Relaxed structures from a DFT study of a Ge vacancy near the interface of HfO2 on Ge(001)

They can include metastable forms and reference structures, such as a clean host or a free molecule. Learned potentials proposed many of the starting structures, and made any amorphous part.

A periodic cell (Ge87H4Hf37O86, charge -2), relaxed in r2SCAN:
214
Lattice="11.3521 0 0 0 11.3521 0 -0.0988 -0.4446 27.7928" pbc="T T T"
Ge 11.068 8.847 0.405
Ge 0.411 2.486 0.481
Ge 8.188 5.54 0.517
Ge 5.882 7.97 0.488
Ge 8.745 0.036 0.644
Ge 2.707 0.063 0.598
Ge 5.144 3.256 0.661
Ge 3.338 5.032 0.667
Ge 9.841 7.064 1.657
Ge 7.095 9.82 1.702
Ge 4.232 1.395 1.943
Ge 1.309 9.922 1.943
Ge 10.107 1.43 2.041
Ge 1.497 4.117 1.959
Ge 6.963 4.123 2.043
Ge 4.233 6.918 1.956
Ge 11.306 5.635 3.154
Ge 8.495 8.437 3.24
Ge 5.684 11.235 3.209
Ge 2.778 8.43 3.262
Ge 8.519 2.765 3.359
Ge 2.806 2.695 3.461
Ge 5.659 5.614 3.475
Ge 0.014 11.281 3.496
Ge 7.095 1.27 4.706
Ge 9.926 4.252 4.71
Ge 1.368 6.99 4.68
Ge 4.242 9.856 4.681
Ge 4.231 4.15 4.824
Ge 7.099 7.07 4.777
Ge 9.881 9.814 4.764
Ge 1.422 1.332 4.903
Ge 11.323 8.391 6.15
Ge 5.688 2.707 6.163
Ge 11.317 2.812 6.195
Ge 2.785 5.591 6.163
Ge 8.509 5.631 6.174
Ge 5.637 8.459 6.17
Ge 2.871 11.239 6.214
Ge 8.474 11.244 6.182
Ge 4.286 1.323 7.633
Ge 9.885 1.352 7.577
Ge 1.401 4.204 7.633
Ge 7.085 4.163 7.572
Ge 4.196 7.021 7.582
Ge 9.918 7.002 7.622
Ge 1.407 9.812 7.566
Ge 7.064 9.851 7.62
Ge 11.303 -0.128 8.961
Ge 2.832 2.756 9.033
Ge 8.511 2.779 9.034
Ge 5.638 5.591 8.986
Ge 2.725 8.366 9.049
Ge 8.539 8.47 9.046
Ge 5.666 -0.113 9.075
Ge 0.008 5.634 9.068
Ge 1.395 1.269 10.364
Ge 7.136 1.309 10.439
Ge 7.098 6.989 10.382
Ge 4.169 9.811 10.411
Ge 4.204 4.231 10.468
Ge 9.948 4.189 10.46
Ge 10.134 9.694 10.514
Ge 1.12 7.231 10.591
Ge 2.695 -0.19 11.849
Ge 0.019 2.669 11.816
Ge 5.617 8.371 11.768
Ge 8.659 -0.087 11.91
Ge 5.683 2.744 11.882
Ge 2.638 5.663 11.912
Ge 8.603 5.718 11.863
Ge 4.125 1.313 13.136
Ge 7.072 9.858 13.099
Ge 7.301 4.077 13.157
Ge 10.207 7.2 13.202
Ge 1.192 9.671 13.218
Ge 1.282 4.147 13.319
Ge 4.149 7.012 13.266
Ge 10.074 1.3 13.434
Ge 5.868 5.63 14.296
Ge 5.511 -0.188 14.428
Ge 10.741 5.148 14.511
Ge 8.266 8.269 14.541
Ge 9.151 3.255 14.641
Ge 3.09 8.841 14.597
Ge 2.634 2.545 14.668
O 6.763 7.189 14.71
Ge 0.363 0.018 14.902
O 4.401 9.998 15.267
H 6.304 0.512 15.556
O 1.514 1.359 15.568
H 11.247 5.276 15.94
O 5.814 5.193 16.029
O 3.567 2.882 16.097
O 2.592 8.473 16.238
O 7.969 8.786 16.257
O 8.787 2.972 16.388
O 2.977 5.646 16.35
O 10.895 10.847 16.363
O 8.438 5.913 16.681
Hf 6.56 7.109 16.843
O -0.02 7.927 17.021
O 4.299 0.535 17.326
O 4.933 8.026 17.26
O 8.047 0.483 17.45
Hf 1.811 6.917 17.416
O 5.789 3.013 17.493
Hf 7.499 4.166 17.456
Hf 3.985 4.421 17.512
Hf 3.991 9.784 17.531
O 2.061 10.648 17.552
Hf 2.408 1.316 17.675
Hf 6.178 1.087 17.927
O 0.24 5.669 17.948
Hf 0.218 9.731 18.024
O 2.199 3.334 18.088
Hf 8.147 9.814 18.124
Hf 9.804 6.734 18.192
O 6.084 10.26 18.194
Hf 9.712 1.567 18.421
O 5.821 5.598 18.375
O 7.603 7.687 18.526
O 0.487 1.223 18.568
O 9.827 10.923 18.814
O 2.794 5.681 18.882
O 1.843 8.329 18.9
O 9.837 8.641 18.852
O 8.034 2.685 18.985
O 10.451 3.476 18.962
O 8.31 5.228 18.969
Hf 0.9 4.267 19.268
O 3.933 9.887 19.563
O 2.868 1.13 19.744
O 5.738 0.968 19.837
O 4.236 3.76 19.861
Hf 6.77 6.423 19.922
O 0.54 10.224 20.061
O 7.74 10.179 20.116
O 10.196 6.168 20.178
Hf 9.048 3.992 20.456
O 5.955 8.155 20.503
Hf 5.732 10.235 20.542
Hf 0.979 0.874 20.628
O 10.076 1.377 20.591
Hf 2.405 9.105 20.735
O 1.252 2.89 20.821
Hf 3.391 5.437 20.833
Hf 4.411 2.079 20.866
Hf 9.584 10.401 20.915
O 1.229 5.454 20.997
O 7.831 5.408 21.328
O 3.337 7.363 21.321
O 5.353 5.781 21.474
O 10.443 3.92 21.907
Hf 10.97 6.76 21.919
O 9.541 8.587 21.896
O 4.174 9.551 22.028
O 2.01 10.849 21.972
O 8.053 2.998 22.059
O 0.897 8.328 22.128
O 5.433 0.321 22.2
O 8.366 0.141 22.342
O 10.89 -0.13 22.361
Hf 5.162 7.762 22.388
O 3.218 1.752 22.469
O 5.335 3.142 22.482
O 3.033 4.404 22.528
Hf 1.004 3.903 22.616
Hf 9.676 1.827 22.714
O 6.751 9.216 22.719
Hf 6.765 4.488 22.764
Hf 3.651 -0.121 23.273
O 9.534 6.445 23.345
O 0.359 2.055 23.38
O 6.773 6.699 23.367
Hf 0.6 9.887 23.435
O 0.638 5.735 23.517
Hf 8.386 8.214 23.628
Hf 6.815 -0.178 23.706
Hf 3.856 3.208 23.955
O 4.605 7.497 24.32
O 2.438 9.88 24.291
O 9.57 3.418 24.423
O 10.335 9.064 24.431
O 9.294 0.987 24.601
O 5.004 10.434 24.607
O 6.725 1.632 24.724
O 1.869 3.702 24.659
O 7.394 4.541 24.725
O 4.897 4.731 24.758
O 3.111 1.406 24.911
O 7.976 9.896 24.877
O 0.296 -0.135 25.127
Hf 9.381 5.391 25.054
Hf 1.137 1.729 25.226
Hf 6.087 6.313 25.281
Hf 1.456 5.739 25.43
O 8.13 7.008 25.459
Hf 3.687 8.89 25.544
Hf 8.263 2.456 25.612
Hf 9.718 10.64 25.577
O 2.191 7.536 25.671
O 11.008 5.749 26.156
O 11.193 2.475 26.645
O 5.238 7.82 26.641
O 8.636 4.122 26.947
O 2.604 4.965 26.906
H 0.288 8.056 26.879
O 8.505 0.604 26.973
H 5.52 2.424 27.039
O 3.386 9.957 27.228
O 1.572 0.886 27.58
O 6.697 6.058 27.597
O 9.855 9.789 27.568

A periodic cell (Ge87H4Hf37O86, charge -2), relaxed in r2SCAN:
214
Lattice="11.3521 0 0 0 11.3521 0 -0.0988 -0.4446 27.7928" pbc="T T T"
Ge 0.317 2.47 0.507
Ge 8.116 5.53 0.517
Ge 5.832 7.949 0.5
Ge 11.064 8.775 0.462
Ge 2.629 0.088 0.597
Ge 5.07 3.238 0.654
Ge 3.256 5.008 0.717
Ge 8.762 11.278 0.698
Ge 9.8 7.014 1.685
Ge 7.053 9.774 1.728
Ge 4.184 1.376 1.95
Ge 1.434 4.072 2.005
Ge 6.907 4.087 2.03
Ge 4.192 6.893 1.973
Ge 1.278 9.911 1.963
Ge 10.07 1.379 2.088
Ge 11.258 5.596 3.189
Ge 5.64 11.209 3.217
Ge 2.746 8.413 3.276
Ge 8.463 8.402 3.264
Ge 8.469 2.74 3.365
Ge 2.76 2.646 3.492
Ge 5.633 5.586 3.483
Ge -0.01 11.242 3.539
Ge 7.06 1.24 4.712
Ge 9.891 4.205 4.739
Ge 1.331 6.964 4.686
Ge 4.208 9.824 4.696
Ge 4.197 4.122 4.827
Ge 7.081 7.034 4.797
Ge 9.844 9.785 4.797
Ge 1.394 1.283 4.946
Ge 5.657 2.675 6.163
Ge 11.284 2.761 6.222
Ge 2.751 5.561 6.159
Ge 8.51 5.616 6.205
Ge 5.611 8.426 6.166
Ge 11.301 8.361 6.167
Ge 8.446 11.235 6.203
Ge 2.837 11.185 6.253
Ge 4.258 1.289 7.64
Ge 9.894 1.294 7.641
Ge 7.082 4.124 7.555
Ge 1.37 4.166 7.633
Ge 4.16 6.997 7.567
Ge 1.383 9.747 7.614
Ge 7.04 9.813 7.607
Ge 9.932 6.982 7.674
Ge 5.589 5.524 8.914
Ge 2.8 2.714 9.033
Ge 8.516 2.79 9.046
Ge 8.542 8.505 9.033
Ge 11.259 11.109 9.032
Ge 5.65 -0.138 9.057
Ge 0.116 5.666 9.099
Ge 2.705 8.283 9.081
Ge 7.028 6.977 10.231
Ge 1.378 1.208 10.374
Ge 7.088 1.331 10.408
Ge 10.028 4.214 10.447
Ge 4.138 9.795 10.397
Ge 4.186 4.195 10.458
Ge 10.095 9.611 10.671
Ge 1.157 7.235 10.754
Ge 8.654 -0.027 11.732
Ge 8.55 5.763 11.716
Ge 5.608 8.335 11.699
Ge 0.012 2.61 11.83
Ge 5.643 2.719 11.787
Ge 2.745 5.638 11.891
Ge 2.717 11.138 11.896
Ge 7.264 9.722 12.89
Ge 7.312 4.067 12.973
Ge 4.305 1.189 13.174
Ge 1.462 4.005 13.245
Ge 4.268 6.979 13.322
Ge 1.256 9.625 13.326
Ge 10.031 1.201 13.417
Ge 8.77 7.723 13.387
Ge 6.13 5.687 14.255
O 7.242 7.173 14.386
Ge 5.811 11.017 14.388
Ge 9.029 3.167 14.472
Ge 3.225 8.839 14.615
Ge 2.75 2.416 14.666
Ge 11.01 4.584 14.75
Ge 0.353 0.002 14.93
Ge 10.395 6.879 15.136
O 4.561 10.014 15.244
H 6.53 0.419 15.54
O 1.549 1.325 15.573
O 0.424 7.623 15.946
O 6.398 5.41 16.019
H 0.111 4.056 16.121
O 3.469 2.841 16.218
O 8.392 3.136 16.155
O 2.909 8.475 16.331
O 7.894 9.281 16.251
O 3.114 5.644 16.427
O 9.109 6.559 16.415
Hf 7.042 7.563 16.487
O 10.905 10.96 16.454
O 5.327 8.102 17.153
Hf 1.88 6.968 17.282
O 4.398 0.57 17.356
Hf 7.245 4.13 17.417
O 5.641 2.978 17.544
Hf 4.215 9.805 17.455
O 2.206 10.682 17.46
O 8.197 0.579 17.612
Hf 2.483 1.331 17.642
Hf 3.874 4.36 17.692
Hf 6.261 1.104 18.025
O 0.217 5.878 17.956
Hf 8.286 9.9 18.115
O 2.089 3.32 18.179
O 10.165 8.683 18.191
Hf 0.38 10.083 18.154
O 6.173 10.358 18.249
Hf 9.8 6.762 18.339
O 5.609 5.415 18.471
O 7.768 7.759 18.476
O 0.511 1.094 18.605
Hf 9.768 1.554 18.649
O 8.273 5.323 18.681
O 1.673 8.374 18.804
O 10.441 3.521 18.937
O 2.687 5.691 18.936
O 7.989 2.751 19
O 9.879 10.88 19.121
Hf 0.853 4.401 19.285
O 3.959 9.833 19.486
Hf 6.635 6.503 19.708
O 2.909 1.153 19.794
O 5.755 1.003 19.916
O 4.128 3.757 19.965
O 0.801 10.371 20.092
O 7.712 10.156 20.161
O 10.108 6.125 20.269
Hf 8.992 4.11 20.391
O 5.899 8.192 20.44
Hf 5.723 10.274 20.549
O 10.024 1.491 20.706
Hf 2.423 9.155 20.683
Hf 1.116 0.957 20.788
O 1.206 2.998 20.806
Hf 3.329 5.464 20.886
Hf 4.41 2.098 20.97
O 1.155 5.53 21.054
O 7.693 5.504 21.098
Hf 9.398 10.573 21.16
O 3.295 7.406 21.296
O 5.273 5.829 21.467
O 10.363 3.973 21.919
O 9.487 8.66 21.909
O 7.985 3.149 21.99
Hf 10.945 6.79 21.99
O 4.161 9.623 21.986
O 0.864 8.353 22.077
O 2.013 10.861 22.062
O 5.365 0.419 22.291
Hf 5.121 7.815 22.345
O 10.892 -0.141 22.416
O 8.263 0.336 22.428
O 3.078 1.797 22.453
O 5.259 3.221 22.615
Hf 0.934 3.956 22.634
O 2.955 4.496 22.616
Hf 6.707 4.61 22.652
O 6.71 9.31 22.682
Hf 9.59 2.003 22.789
Hf 3.599 -0.069 23.338
O 9.433 6.449 23.328
O 6.716 6.793 23.295
O 0.307 2.092 23.357
Hf 0.599 9.857 23.441
O 0.565 5.778 23.549
Hf 8.308 8.229 23.616
Hf 6.713 -0.155 23.81
Hf 3.757 3.31 24.046
O 4.558 7.541 24.28
O 2.445 9.836 24.279
O 9.422 3.429 24.429
O 10.339 9.015 24.436
O 7.227 4.713 24.596
O 9.465 0.977 24.655
O 1.74 3.72 24.704
O 4.97 10.48 24.662
O 7.987 9.932 24.849
O 3.025 1.439 24.911
O 6.861 1.592 24.883
O 4.68 4.789 24.986
Hf 9.211 5.416 25.064
O 0.344 -0.194 25.154
Hf 1.032 1.716 25.247
Hf 5.992 6.347 25.259
O 8.035 7.082 25.442
Hf 1.337 5.727 25.501
Hf 3.61 8.853 25.587
Hf 9.758 10.57 25.599
O 2.14 7.505 25.702
Hf 8.429 2.292 25.8
O 10.857 5.751 26.141
O 10.995 2.394 26.656
O 5.171 7.826 26.654
O 8.516 4.143 26.885
H 0.298 7.982 26.945
O 8.553 0.508 27.017
H 5.43 2.399 27.031
O 2.369 4.945 27.018
O 3.278 9.988 27.199
O 1.508 0.932 27.557
O 6.652 6.065 27.575
O 9.855 9.703 27.578

A periodic cell (Ge87H4Hf37O86, charge -2), relaxed in r2SCAN:
214
Lattice="11.3521 0 0 0 11.3521 0 -0.0988 -0.4446 27.7928" pbc="T T T"
Ge 0.346 2.426 0.498
Ge 8.166 5.506 0.52
Ge 5.869 7.919 0.485
Ge 11.125 8.739 0.491
Ge 2.647 0.049 0.611
Ge 5.128 3.215 0.632
Ge 3.299 4.982 0.597
Ge 8.811 11.261 0.697
Ge 9.84 7 1.698
Ge 7.097 9.756 1.722
Ge 4.225 1.358 1.928
Ge 1.481 4.077 1.936
Ge 4.216 6.854 1.936
Ge 6.955 4.063 2.03
Ge 1.334 9.874 1.997
Ge 10.108 1.367 2.095
Ge 11.324 5.591 3.178
Ge 5.688 11.207 3.214
Ge 2.812 8.382 3.292
Ge 8.51 8.393 3.272
Ge 8.522 2.73 3.381
Ge 2.811 2.663 3.455
Ge 5.673 5.572 3.465
Ge 0.042 11.234 3.544
Ge 7.112 1.231 4.725
Ge 9.96 4.211 4.732
Ge 1.395 6.947 4.708
Ge 4.271 9.816 4.707
Ge 4.249 4.115 4.824
Ge 7.123 7.023 4.796
Ge 9.903 9.772 4.804
Ge 1.46 1.29 4.928
Ge 5.715 2.681 6.173
Ge 0.01 2.772 6.207
Ge 2.838 5.567 6.184
Ge 8.573 5.619 6.205
Ge 0.014 8.36 6.185
Ge 5.689 8.44 6.185
Ge 8.507 11.22 6.209
Ge 2.893 11.186 6.259
Ge 4.348 1.265 7.647
Ge 9.954 1.314 7.599
Ge 7.134 4.149 7.57
Ge 1.463 4.154 7.636
Ge 4.231 7.04 7.601
Ge 1.426 9.766 7.648
Ge 9.995 6.984 7.692
Ge 7.133 9.799 7.656
Ge 2.913 2.703 9.031
Ge 8.56 2.759 9.011
Ge 5.703 5.61 8.957
Ge 11.275 11.148 9.035
Ge 0.168 5.63 9.083
Ge 2.766 8.317 9.129
Ge 8.646 8.509 9.112
Ge 5.736 11.201 9.098
Ge 1.45 1.215 10.346
Ge 7.202 1.303 10.449
Ge 4.335 4.202 10.426
Ge 10.037 4.183 10.385
Ge 7.158 7.003 10.389
Ge 4.218 9.814 10.476
Ge 10.194 9.65 10.75
Ge 1.208 7.175 10.752
Ge 0.096 2.655 11.74
Ge 5.832 2.803 11.78
Ge 2.779 5.552 11.803
Ge 8.75 5.751 11.792
Ge 5.727 8.421 11.84
Ge 2.814 -0.1 11.921
Ge 8.641 -0.09 11.9
Ge 10.39 7.29 13.047
Ge 4.227 1.516 13.073
Ge 7.572 3.991 13.07
Ge 1.374 4.127 13.218
Ge 4.39 6.791 13.188
Ge 7.083 9.911 13.271
Ge 10.254 1.211 13.351
Ge 2.244 9.856 14.029
Ge 6.21 5.516 14.247
Ge 5.365 -0.103 14.39
Ge 10.905 5.226 14.378
Ge 9.445 3.207 14.509
Ge 8.461 8.312 14.548
Ge 2.756 2.717 14.652
O 7.075 7.071 14.738
Ge 0.578 0.218 15.037
O 3.915 10.343 15.081
Ge 3.8 7.486 15.478
H 6.049 0.51 15.64
O 1.671 1.609 15.716
O 3.793 3.446 15.838
H 0.101 5.371 15.796
O 6.101 5.147 16.045
O 9.017 2.853 16.285
O 3.211 6.051 16.407
O 2.644 8.507 16.405
O 8.216 8.641 16.383
O 10.875 -0.007 16.515
O 5.126 8.228 16.497
Hf 6.759 7.032 16.841
O 8.557 5.839 16.857
O 11.268 8.161 17.076
O 7.965 0.326 17.159
Hf 7.623 4.008 17.287
Hf 3.984 9.986 17.343
O 4.235 0.691 17.386
O 5.8 3.078 17.53
Hf 4.083 4.461 17.561
Hf 1.668 7.074 17.585
O 2.012 10.677 17.553
Hf 6.24 1.13 17.919
Hf 2.306 1.333 17.909
Hf 9.773 1.556 17.928
O 0.16 5.766 17.891
O 2.22 3.387 17.952
Hf 9.812 6.979 18.119
Hf 8.085 9.874 18.116
Hf 0.126 9.986 18.127
O 6.006 10.251 18.125
O 5.512 5.969 18.318
O 7.646 7.617 18.585
O 0.42 1.297 18.678
O 8.029 2.334 18.701
O 9.684 -0.234 18.845
O 10.319 3.489 18.799
O 2.682 5.686 18.823
O 9.803 8.852 18.992
Hf 0.813 4.259 19.137
O 7.76 4.802 19.054
O 1.562 8.359 19.053
O 3.843 9.767 19.392
O 5.664 0.955 19.801
O 4.21 3.79 19.806
O 2.799 1.135 19.878
Hf 6.671 6.367 19.937
O 9.963 6.266 19.963
O 7.634 10.225 20.099
O 0.456 10.41 20.102
Hf 8.975 3.847 20.417
O 5.929 8.169 20.507
Hf 5.603 10.23 20.46
O 1.193 3.014 20.726
O 1.135 5.525 20.849
Hf 3.278 5.473 20.782
Hf 2.326 9.153 20.764
Hf 0.807 0.998 20.928
O 10.09 1.649 20.854
Hf 4.389 2.098 20.886
Hf 9.522 10.276 20.895
O 7.809 5.389 21.337
O 3.266 7.391 21.296
O 5.26 5.781 21.456
O 10.371 4.417 21.763
Hf 10.764 6.669 21.795
O 9.386 8.496 21.841
O 4.128 9.605 21.926
O 7.993 2.977 22.036
O 0.76 8.285 21.989
O 1.906 10.85 22.048
O 5.354 0.353 22.205
O 10.774 -0.31 22.381
O 8.298 0.05 22.379
O 3.123 1.77 22.424
Hf 5.089 7.775 22.374
O 5.235 3.146 22.526
Hf 0.85 4.005 22.525
O 2.9 4.439 22.473
Hf 9.435 1.672 22.77
Hf 6.697 4.508 22.751
O 6.661 9.196 22.799
O 0.296 1.998 23.05
Hf 3.567 -0.102 23.294
O 6.678 6.701 23.328
O 9.458 6.436 23.362
Hf 0.577 9.726 23.422
O 0.627 5.831 23.453
Hf 6.711 -0.25 23.736
Hf 8.309 8.181 23.653
Hf 3.647 3.242 23.923
O 2.487 9.675 24.143
O 4.533 7.494 24.3
O 9.604 3.409 24.407
O 10.314 8.923 24.422
O 1.622 3.662 24.56
O 4.938 10.532 24.644
O 9.82 0.957 24.736
O 7.251 1.521 24.659
O 7.309 4.628 24.662
O 4.754 4.715 24.743
O 2.833 1.373 24.814
O 8.03 9.937 24.863
Hf 0.812 1.645 25.042
O 0.446 -0.374 25.142
Hf 9.259 5.386 25.052
Hf 5.999 6.284 25.257
Hf 1.352 5.706 25.393
O 8.034 7.044 25.444
Hf 3.589 8.815 25.585
Hf 9.815 10.474 25.623
O 2.12 7.486 25.733
Hf 8.659 2.29 25.805
O 10.919 5.717 26.12
O 10.983 2.331 26.649
O 5.181 7.779 26.641
O 2.525 4.848 26.822
O 8.611 4.106 26.911
O 8.619 0.465 26.997
H 5.519 2.377 27.015
H 0.366 7.943 26.979
O 3.277 9.97 27.18
O 1.47 0.833 27.602
O 6.683 6.018 27.567
O 9.914 9.665 27.601

A periodic cell (Ge87H4Hf37O86, charge -1, net moment 1 μB), relaxed in r2SCAN:
214
Lattice="11.3521 0 0 0 11.3521 0 -0.0988 -0.4446 27.7928" pbc="T T T"
Ge 11.083 8.788 0.443
Ge 0.362 2.468 0.486
Ge 8.161 5.524 0.522
Ge 5.868 7.944 0.499
Ge 2.668 0.076 0.595
Ge 5.12 3.235 0.65
Ge 3.311 5.006 0.676
Ge 8.773 11.311 0.687
Ge 9.828 7.024 1.671
Ge 7.084 9.781 1.716
Ge 4.217 1.376 1.936
Ge 1.473 4.088 1.962
Ge 6.944 4.089 2.034
Ge 4.221 6.888 1.96
Ge 1.307 9.904 1.954
Ge 10.103 1.393 2.071
Ge 11.292 5.603 3.16
Ge 8.49 8.402 3.248
Ge 5.669 11.212 3.201
Ge 2.777 8.409 3.266
Ge 8.503 2.741 3.359
Ge 2.79 2.662 3.459
Ge 5.654 5.584 3.475
Ge 0.014 11.244 3.519
Ge 7.084 1.24 4.699
Ge 9.921 4.22 4.713
Ge 1.363 6.958 4.672
Ge 4.242 9.829 4.681
Ge 4.223 4.117 4.814
Ge 7.1 7.036 4.78
Ge 9.873 9.776 4.773
Ge 1.423 1.298 4.913
Ge 2.781 5.554 6.149
Ge -0.022 8.357 6.146
Ge 5.689 2.683 6.153
Ge 11.307 2.769 6.188
Ge 8.523 5.612 6.181
Ge 5.637 8.429 6.158
Ge 2.875 11.207 6.22
Ge 8.46 11.211 6.172
Ge 4.296 1.296 7.628
Ge 9.88 1.305 7.566
Ge 7.097 4.137 7.558
Ge 1.393 4.161 7.614
Ge 4.2 6.983 7.555
Ge 9.941 6.981 7.637
Ge 1.415 9.77 7.565
Ge 7.059 9.812 7.615
Ge 11.281 11.162 8.938
Ge 2.836 2.721 9.013
Ge 8.525 2.759 9.011
Ge 5.659 5.574 8.952
Ge 2.742 8.306 9.028
Ge 8.546 8.46 9.034
Ge 5.67 -0.136 9.07
Ge 0.044 5.597 9.062
Ge 1.38 1.213 10.325
Ge 7.132 1.309 10.423
Ge 4.221 4.211 10.422
Ge 9.949 4.177 10.444
Ge 7.161 6.924 10.358
Ge 4.183 9.749 10.404
Ge 10.132 9.666 10.54
Ge 1.169 7.188 10.592
Ge 5.696 8.345 11.728
Ge 8.7 -0.043 11.832
Ge 0.062 2.662 11.762
Ge 5.621 2.699 11.806
Ge 2.637 11.065 11.821
Ge 2.74 5.669 11.851
Ge 8.738 5.777 11.891
Ge 7.29 4.102 12.961
Ge 7.149 9.87 13.026
Ge 4.087 1.258 13.15
Ge 1.364 4.152 13.223
Ge 4.265 7.01 13.254
Ge 10.085 1.366 13.399
Ge 1.261 9.711 13.57
Ge 6.033 5.665 14.241
Ge 5.611 -0.164 14.379
Ge 10.851 5.141 14.442
Ge 9.062 3.343 14.472
Ge 10.955 7.702 14.581
Ge 8.394 8.441 14.587
Ge 2.633 2.562 14.677
O 7.025 7.174 14.678
Ge 3.26 8.793 14.663
Ge 0.258 0.152 14.997
O 4.507 10.039 15.258
H 6.37 0.568 15.515
O 1.483 1.417 15.606
H 0.018 4.936 15.878
O 5.989 5.213 15.981
O 3.536 2.862 16.151
O 8.626 3.045 16.185
O 0.346 7.838 16.177
O 2.875 8.467 16.344
O 7.883 8.899 16.27
O 3.095 5.653 16.363
O 10.833 11.001 16.497
O 8.544 5.928 16.693
Hf 6.678 7.135 16.808
Hf 1.897 6.933 17.326
O 5.14 8.115 17.286
O 4.397 0.62 17.399
Hf 7.471 4.157 17.379
O 2.163 10.691 17.446
O 8.201 0.446 17.536
O 5.773 3.031 17.514
Hf 4.154 9.86 17.497
Hf 4.002 4.393 17.571
Hf 2.49 1.347 17.677
O 0.227 5.835 17.927
Hf 6.322 1.136 18.016
O 2.161 3.35 18.12
Hf 8.248 9.793 18.149
Hf 0.351 9.951 18.126
Hf 9.71 6.603 18.247
O 10.076 8.569 18.165
O 6.165 10.337 18.203
O 5.795 5.63 18.343
O 0.518 1.103 18.617
Hf 9.785 1.476 18.559
O 7.718 7.672 18.584
O 1.698 8.339 18.826
O 8.015 2.621 18.913
O 10.443 3.477 18.919
O 2.776 5.69 18.882
O 8.248 5.163 18.962
O 9.873 10.798 19.085
Hf 0.864 4.349 19.241
O 3.948 9.855 19.523
O 2.909 1.153 19.774
O 5.783 0.976 19.9
O 4.253 3.767 19.877
Hf 6.727 6.414 19.914
O 0.792 10.32 20.045
O 7.713 10.115 20.142
O 10.137 6.143 20.214
Hf 9.013 3.955 20.46
O 5.941 8.153 20.5
Hf 5.72 10.239 20.561
Hf 1.084 0.921 20.745
O 10.01 1.468 20.659
Hf 2.422 9.116 20.706
O 1.224 2.957 20.774
Hf 3.367 5.44 20.834
Hf 4.437 2.092 20.913
O 1.195 5.49 20.994
Hf 9.411 10.517 21.146
O 7.805 5.404 21.305
O 3.327 7.363 21.302
O 5.326 5.779 21.481
O 10.405 3.945 21.931
Hf 10.957 6.759 21.943
O 9.502 8.628 21.906
O 4.171 9.57 22.008
O 2.024 10.835 22.025
O 8.006 3.023 22.056
O 0.873 8.335 22.074
O 5.397 0.35 22.259
O 10.915 -0.135 22.374
O 8.297 0.25 22.431
O 3.137 1.762 22.434
Hf 5.138 7.775 22.388
O 3.007 4.424 22.534
O 5.303 3.141 22.555
Hf 0.983 3.928 22.606
O 6.733 9.255 22.726
Hf 9.645 1.926 22.799
Hf 6.736 4.518 22.762
Hf 3.623 -0.101 23.308
O 0.358 2.064 23.346
O 6.745 6.74 23.348
O 9.509 6.449 23.357
Hf 0.612 9.853 23.435
O 0.635 5.755 23.509
Hf 8.348 8.204 23.65
Hf 6.735 -0.194 23.809
Hf 3.8 3.245 23.986
O 4.576 7.504 24.312
O 2.453 9.824 24.271
O 9.496 3.405 24.429
O 10.348 9.03 24.429
O 9.441 0.966 24.653
O 1.809 3.698 24.659
O 7.324 4.64 24.692
O 4.981 10.453 24.652
O 6.841 1.588 24.843
O 4.807 4.75 24.819
O 3.072 1.406 24.893
O 7.998 9.91 24.884
O 0.35 -0.187 25.131
Hf 9.3 5.394 25.073
Hf 1.087 1.707 25.235
Hf 6.048 6.321 25.286
Hf 1.41 5.719 25.456
O 8.097 7.047 25.461
Hf 3.64 8.85 25.582
Hf 9.768 10.579 25.606
O 2.159 7.51 25.701
Hf 8.394 2.327 25.757
O 10.952 5.722 26.143
O 11.075 2.404 26.637
O 5.207 7.813 26.654
O 8.603 4.119 26.925
O 2.526 4.925 26.925
H 0.301 8 26.916
O 8.557 0.54 27.008
H 5.49 2.406 27.026
O 3.324 9.971 27.208
O 1.544 0.908 27.552
O 6.682 6.046 27.577
O 9.876 9.731 27.583
